{"formula": "InGa₂Sb₃", "sg": "I4̄m2", "case": "(100) surface, t_film = 4.4 Å", "xc": "LDA", "ionization potential (IP) [eV]": 4.90}